famatinite-type Cu3AsSe4, tin-for-arsenic substitution, 1-in-4 replacement | GGA-PBE | density of states within about 0.4 eV of the Fermi level 0.446 states/eV per atom
Cu3Sn (space group P63/mmc, No. 194) | GGA-PBE | density of states within about 0.2 eV of the Fermi level 0.267 states/eV per atom
Sn3S4Se2 (space group C2/m, No. 12), ultrathin sheet, layer count 1 | PBE0@PBE | ionization potential 7.0 eV
TaWS2Se2 (space group P3m1, No. 156), neutral vacant sulfur site (next to 3 W), 24-atom simulation cell | PBE+D3(BJ) | mean outward shift of the defect site's first shell of neighbours -0.043 Å | largest shift of a host atom 0.044 Å
barium metaniobate (space group P-31m, No. 162) | MACE-MPA-0 (machine-learned potential) | elastic constant C44 29.86 GPa | highest zone-centre vibration of the computed cell 714.4 cm⁻¹ | Poisson's ratio (Hill average) 0.315 | longitudinal speed of sound in a polycrystal 5.218 km/s | transverse speed of sound in a polycrystal 2.710 km/s | elastic Debye temperature 355.8 K
TiMoN2 (space group P3m1), P substituting for N (site 4 of 4), 25% P | GGA-PBE | density of states within about 0.4 eV of the Fermi level 0.556 states/eV per atom | net spin moment of the cell 0.000 μB | largest spin moment on one atom 0.000 μB
Ti2NbAl3 (space group P-3m1), (10-10) surface, 3.9 Å film | GGA-PBEsol | mean distance to the nearest neighbour 2.672 Å | distance between the film's outermost nuclei 2.737 Å | shortest distance between two atoms 2.644 Å
cobalt(II) iodide (space group P-3m1, No. 164), ultrathin sheet, 2-layer | DFT-LDA | net magnetic moment 0.3 μB per atom
Zr2CSn MAX phase, boron-for-carbon substitution, 1-in-8 replacement | DFT-LDA (remark: doubtful: it includes the strain energy of another functional's geometry) | substitution energy 0.8 eV
ordered Cd0.25Hg0.25Mg0.25Zn0.25Se (space group Aem2, No. 39) | HSE | calculated band gap 1.5 eV
ordered Sn0.5Ge0.5Bi2S4 (space group C2/m, No. 12), ultrathin sheet, layer count 1 | r2SCAN+rVV10 | electron affinity 5.3 eV
Ti3CN2 (space group I4/mmm, No. 139), neutral vacant carbon site, 30-atom cell, μi = μi(pure element) | GGA-PBEsol | formation energy 1.0 eV